Calculated properties

individual Ni adatom on Ta(110) at +1.5% (tensile) in-plane biaxial strain by r2SCAN+rVV10 → nearest-neighbor Ta distance at the saddle point of the minimum-barrier hop 2.37 angstrom, elevation above the unadsorbed surface's outermost atom at the activated state of the easiest hop 1.79 angstrom, Bader charge at the saddle point for the most favorable hop -0.63 e, unsigned Hirshfeld spin moment of the adatom in the transition state for the easiest hop 0.00 μB